Calculated properties

Crystal & Space group & Method & Result \\
\hline
BaHgO2 & P-6m2 & HSE06 hybrid DFT & high-frequency dielectric constant 3.36; lowest optical phonon frequency ω_opt(Γ) 80 cm⁻¹; highest Γ-point phonon frequency including LO–TO splitting 723 cm⁻¹ \\
AcOBr & P4/nmm & r2SCAN meta-GGA & high-frequency dielectric constant 4.12 \\